Within r2SCAN+rVV10, Sc3RuAl3Sn2 in P-62m is found to have a density of electronic states g(E) within roughly 0.2 eV on either side of the Fermi level of 0.277 states/eV per atom. Within BLYP, a (100)-oriented film of CaRuCuSi2 (thickness: approx. 8 Å) is found to have a density of electronic states g(E) within roughly 0.2 eV on either side of the Fermi level of 0.611 states/eV per atom. A (110)-oriented film of Hf2ZnIn (roughly 8 Å in thickness, outermost In sites occupied by Ga) was studied in v2-sregTM, where its density of electronic states g(E) within roughly 0.2 eV on either side of the Fermi level equals 0.894 states/eV per atom. Within WC, Ta3W4Mo2 in P-3m1 is found to have a density of electronic states g(E) within roughly 0.2 eV on either side of the Fermi level of 0.469 states/eV per atom. The (001) facet of YGeBi in Cmcm (thickness t = 8.3 Å) was studied in r2SCAN+rVV10+SOC, where its density of electronic states g(E) within roughly 0.2 eV on either side of the Fermi level equals 0.435 states/eV per atom. Within GGA-PBEsol, the (11-20) surface of Hf4SnC2Se in P-6m2 (6.7 Å film) is found to have a density of electronic states g(E) within roughly 0.2 eV on either side of the Fermi level of 0.612 states/eV per atom. Within TASK, the (101) facet of Ga2Sn2Bi in I4/mmm (thickness t = 3.8 Å) is found to have a density of electronic states g(E) within roughly 0.2 eV on either side of the Fermi level of 0.482 states/eV per atom. HfRhPdSn in F-43m was studied in r2SCAN+SOC, where its density of electronic states g(E) within roughly 0.2 eV on either side of the Fermi level equals 0.537 states/eV per atom and its average Fermi velocity equals 4.065 10⁵ m/s. The (010) facet of HfTi2Se in Cmcm (thickness t = 14.6 Å) was studied in HSE06, where its density of electronic states g(E) within roughly 0.2 eV on either side of the Fermi level equals 0.573 states/eV per atom. The (001) facet of ScZnIn2 in Cmcm (thickness t = 9.9 Å) was studied in HSE06, where its density of electronic states g(E) within roughly 0.2 eV on either side of the Fermi level equals 0.566 states/eV per atom. Within r²SCAN, the (11-20) facet of RuCoNi2 in R-3m (thickness t = 5.1 Å) is found to have a density of electronic states g(E) within roughly 0.2 eV on either side of the Fermi level of 1.287 states/eV per atom, a near-E_F spin polarization of -27.80 % and a largest on-site spin moment of 2.085 μB. The (100) surface of LaZr2Ir2 in I4/mmm (4.5 Å film) was studied in HSE06, where its density of electronic states g(E) within roughly 0.2 eV on either side of the Fermi level equals 0.744 states/eV per atom. Within r²SCAN, a (11-20)-oriented film of AuBi2As (thickness ≈ 10 Å, indices referred to the ordered cell, Ag substituted for the outermost Au) is found to have a density of electronic states g(E) within roughly 0.2 eV on either side of the Fermi level of 0.351 states/eV per atom. The (100) surface of MgLaSn in P4/nmm (18.4 Å film) was studied in r²SCAN, where its density of electronic states g(E) within roughly 0.2 eV on either side of the Fermi level equals 0.788 states/eV per atom. Within LDA+SOC, a free-standing 2D crystal of InBi2Se4 in R-3m (thickness of 2 layers) is found to have a density of electronic states g(E) within roughly 0.2 eV on either side of the Fermi level of 0.520 states/eV per atom. Within BLYP, the (10-11) surface of Ta2W3Mo2 in R-3m (11.4 Å film) is found to have a density of electronic states g(E) within roughly 0.2 eV on either side of the Fermi level of 0.738 states/eV per atom. Within GGA-PBEsol, the (001) facet of TiPd4Ni3Ge4 in P-42m (thickness t = 6.4 Å) is found to have a density of electronic states g(E) within roughly 0.2 eV on either side of the Fermi level of 0.685 states/eV per atom and a largest on-site spin moment of 0.000 μB. Within HISS, the (100) facet of NbMoN in P4/nmm (thickness t = 9.2 Å) is found to have a density of electronic states g(E) within roughly 0.2 eV on either side of the Fermi level of 0.374 states/eV per atom. Within GGA-PBEsol, the (110) facet of ScZrRuAg in P4mm (thickness t = 4.5 Å) is found to have a density of electronic states g(E) within roughly 0.2 eV on either side of the Fermi level of 0.727 states/eV per atom. Within HSE06, the (110) facet of HfIrCoIn in F-43m (thickness t = 9.0 Å) is found to have a density of electronic states g(E) within roughly 0.2 eV on either side of the Fermi level of 0.263 states/eV per atom, a near-E_F spin polarization of 41.43 % and a largest on-site spin moment of 1.704 μB. Within HSE06, the (110) facet of MnFeCoPd in P4mm (thickness t = 7.7 Å) is found to have a density of electronic states g(E) within roughly 0.2 eV on either side of the Fermi level of 0.364 states/eV per atom, a near-E_F spin polarization of -32.70 % and a largest on-site spin moment of 4.244 μB. YNiSn in P-62m was studied in LDA, where its density of electronic states g(E) within roughly 0.2 eV on either side of the Fermi level equals 0.400 states/eV per atom. Within LDA, the (0001) facet of Ni2ZnAl2 in P-3m1 (thickness t = 9.7 Å) is found to have a density of electronic states g(E) within roughly 0.2 eV on either side of the Fermi level of 0.456 states/eV per atom. The (0001) facet of Ta4Mo3 in R-3m (thickness t = 19.6 Å) was studied in r²SCAN, where its density of electronic states g(E) within roughly 0.2 eV on either side of the Fermi level equals 0.773 states/eV per atom. Within GGA-PBEsol, a (110)-oriented film of Ba3Ag5 (roughly 9 Å in thickness, outermost Ba sites occupied by Sr) is found to have a density of electronic states g(E) within roughly 0.2 eV on either side of the Fermi level of 0.531 states/eV per atom. Within HSE06, the (100) facet of ScGe2 in Cmcm (thickness t = 3.9 Å) is found to have a density of electronic states g(E) within roughly 0.2 eV on either side of the Fermi level of 0.712 states/eV per atom. The (110) facet of TiPd in P4/mmm (thickness t = 15.8 Å) was studied in HISS, where its density of electronic states g(E) within roughly 0.2 eV on either side of the Fermi level equals 0.681 states/eV per atom. Within r2SCAN+D3(BJ), the (110) facet of Zr2NbIn in P4/mmm (thickness t = 9.9 Å) is found to have a density of electronic states g(E) within roughly 0.2 eV on either side of the Fermi level of 1.229 states/eV per atom. Within GGA-PBEsol, UPt in R-3m is found to have a density of electronic states g(E) within roughly 0.2 eV on either side of the Fermi level of 2.381 states/eV per atom, an average Fermi velocity of 2.067 10⁵ m/s and a largest on-site spin moment of 0.000 μB. The (110) facet of VPt8 in I4/mmm (thickness t = 5.9 Å) was studied in GGA-PBEsol, where its density of electronic states g(E) within roughly 0.2 eV on either side of the Fermi level equals 0.981 states/eV per atom. BaCaZn in I4mm was studied in optB86b-vdW, where its density of electronic states g(E) within roughly 0.2 eV on either side of the Fermi level equals 1.015 states/eV per atom and its average Fermi velocity equals 3.528 10⁵ m/s. The (11-20) facet of Mo2AlC in R3m (thickness t = 9.0 Å) was studied in r²SCAN, where its density of electronic states g(E) within roughly 0.2 eV on either side of the Fermi level equals 0.708 states/eV per atom.